DFT results

tetragonal TlRbLi2Te2 (space group #99)
functional: MACE-MPA-0 (machine-learned potential)
atomic volume: 32.1 Å³/atom

tetragonal YCrPt6 (space group #123)
functional: LDA
enthalpy of formation: -0.56 eV/atom

cubic CoNi5Te8 (space group #216)
functional: HSE06
theoretical VBM–CBM gap: 0.00 eV

rhombohedral Au3InSn3 (space group #148)
functional: PBEsol
atomic volume: 24.3 Å³/atom